When holes in Rb2PtH4 [P42/mnm] is calculated with r²SCAN with spin–orbit coupling (remark: The holes are so heavy that they may hop rather than move in bands, which the calculation assumes), the peak thermoelectric power factor per relaxation time at room temperature is 4.0 ×10¹⁰ W/(m K² s), the peak thermoelectric power factor per relaxation time at 600 K is 2.9 ×10¹⁰ W/(m K² s) and the peak thermoelectric power factor per relaxation time at 900 K is 2.1 ×10¹⁰ W/(m K² s).